First-principles data

## C15 ZrMo2
r²SCAN results
phonon-limited resistivity at 300 K: 13 μΩ cm

## PdIrF6 in R-3, No. 148
r²SCAN results
volume: 13 Å³/atom

## Cs2NbF6 in P-3m1, No. 164
r²SCAN results
rms displacement along one axis at 298 K (Cs): 0.143 Å
rms displacement along one axis at 298 K (Nb): 0.119 Å
rms displacement along one axis at 298 K (F): 0.171 Å

## cubic CaHfF6
r²SCAN results
strongest infrared line: 486 cm-1
strongest infrared line's intensity: 1862 km/mol
total infrared intensity: 2571 km/mol
highest polar longitudinal frequency: 600 cm-1